At the PBEsol on rescaled r2SCAN geometries level, a freestanding 0.76-nm-diameter nanowire oriented along the [100] direction of Cu3Al (space group No. 59) (16 atoms per axial period (Al4Cu12), setting with b longer than a) (remark: this method missed its lab check on elements' work functions) shows an electron work function of 4.62 eV.
At the r2SCAN+rVV10 level, the Mo(100) surface carrying 1.3 adsorbed hydrogen atoms per nm², with no termination before adsorption (simulation cell with a 0.79 nm² cross-section parallel to the surface) (remark: r2SCAN+rVV10's magnetism here may be an artefact; this method missed its lab check on level shifts) shows an electronic work function of 4.28 eV and a work function change relative to the unmodified surface of 0.13 eV.
At the rev-vdW-DF2 level, an adlayer of Cp on Si/Ti-terminated C54-TiSi2(131) (axes a < b < c) (1.84 nm² cell) shows a surface work function at 3.8 adsorbates/nm² of 3.92 eV, a mean atoms-in-molecules (Bader) net charge per adsorbate at 3.8 per square nanometre of -0.58 e, a surface work function at 4.3 adsorbates/nm² of 3.79 eV and a mean atoms-in-molecules (Bader) net charge per adsorbate at 4.3 per square nanometre of -0.64 e.
According to r2SCAN+rVV10, initially clean NiSi(010) (Pnma setting, b the shortest axis) after adsorption of 10.6 S/nm² (simulation cell with a 1.13 nm² cross-section parallel to the surface) (remark: a rebuilt layer, which a real surface needn't reach; the starting surface has a lower form) has an electronic work function of 5.49 eV and a work function change relative to the unmodified surface of 0.71 eV.